Computed values

AlScP2 (space group P3m1) | the study of doping limits (r2SCAN, against HSE06's band edges) | p-type doping limit above the valence-band top 0.39 eV | n-type doping limit below the conduction-band bottom -0.51 eV
Sr5O2(AsO3)(AsO4) (space group P21) | hybrid DFT (HSE06) | volume 17.2 Å³ per atom